Calculated properties

When Br substituting for Te (Br_{Te}) in ordered In0.25Ga0.75Te0.25Se0.75 in P3m1, trigonal (-0.75% biaxial strain in the (0001) plane (indexed on the ordered cell), 1 in 4) is calculated with r2SCAN+D3(BJ)-ATM (remark: doubtful), the energy of substitution is 0.3 eV.